Calculated properties

When a T-phase (P42/nmc) HfO2 (101) film with 5 layers of metal ions and vacuum on both sides (indexed with a = 3.6 Å, b = 3.6 Å, c = 5.2 Å, coverage of 1 HCl per 45 Å² on each surface) is calculated with r2SCAN on r2SCAN+rVV10 geometries (remark: not checked against measurements), the surface energy (mean of both faces, relative to the crystal and free HCl at 0 K) is 0.6 J/m², the energy relative to the bulk monoclinic (P21/c) phase and free HCl at 0 K is 309.0 meV per cation, the energy of the crystal that it was cut from relative to the bulk monoclinic (P21/c) phase is 147.5 meV per cation and the energy change from the bare film (per HCl taken up, negative if favorable) is -2.056 eV.
We ran HISS on H interstitial near the amorphous HfO2/amorphous SiO2 interface (site in a-SiO2 at 0.4 Å from interface no. 2, bound to 1 O in the +1 state and to 1 Si in the -1 state, Fermi energy at the a-HfO2 valence band edge, vs. H2 molecules) (remark: one site in one model; not converged with the cell's size; its depth differs with its charge; not checked against measurements) and found that its formation energy (charge -1) is 4.65 eV.